Calculated properties

According to r2SCAN on r2SCAN+rVV10 geometries, an isolated slab with 3 metal-atom layers built from bulk P42/nmc ZrO2 in the (101) orientation (indexed in a 3.6 × 3.6 × 5.2 Å basis, double-sided H2O adsorption, 4 per side per 45 Å² cell) (remark: the same calculation in r2SCAN+rVV10 missed its lab check) has a γ_surf (mean of both faces, relative to the crystal and free H2O at 0 K) of -0.33 J m-2 and a [E(slab + n H2O) − E(bare slab) − n E(H2O)]/n of -1.106 eV.
According to PBEsol on r2SCAN+rVV10 geometries, a slab model of the monoclinic HfO2 (001) surface (P21/c, free-standing, 6 cation layers) (under +3% biaxial strain, clean surfaces) (remark: not checked against measurements) has a γ_surf (mean of both faces, relative to the equally strained crystal) of 1.69 J m-2, an energy relative to the unstrained bulk monoclinic (P21/c) phase of 569.5 meV per cation, a ΔE_bulk of the parent crystal at the same strain vs. the strain-free m-phase (P21/c) of 77.4 meV per cation and a magnitude of the vacuum potential step across the slab of 0.00 eV.
According to LDA on r2SCAN+rVV10 geometries, a slab model of the monoclinic Hf0.5Zr0.5O2 (111) surface (P21/c, free-standing, 10 cation layers) (clean surfaces, Hf and Zr occupying alternate lattice planes) (remark: not checked against measurements) has a γ_surf (mean of both faces) of 1.58 J m-2, an energy with respect to the bulk monoclinic (P21/c) phase of 241.4 meV per cation and a magnitude of the vacuum potential step across the slab of 0.05 eV.